When BiOBr (P4/nmm) is measured, the smallest direct gap is 3.0 eV (293 K, optical absorption). When BiOBr (tetragonal, E0_1 type, P4/nmm) is measured, the density is 8.082 g/cm³. HSEsol predicts that orthorhombic bismuth(III) oxybromide (space group Pnma, #62) has a calculated direct band gap of 3.77 eV, a density of 7.88 g/cm^3 and a formation energy ΔEcp relative to the most competing phases of 88 meV per atom.
As measured, HgSe (F-43m) has a band gap of 0.0 eV (zero-gap material). HSE06 predicts that HgSe (space group I4) has a calculated direct band gap of 2.53 eV.
r²SCANh predicts that monoclinic cadmium pyroborate (space group Pc, #7) has a calculated direct band gap of 3.87 eV and a density of 5.34 g/cm^3.
r²SCANh gives tetragonal BaMg3S4 (space group I-42m, #121) a calculated direct band gap of 3.45 eV, a density of 2.93 g/cm^3 and a formation energy ΔEcp relative to the most competing phases of 125 meV per atom.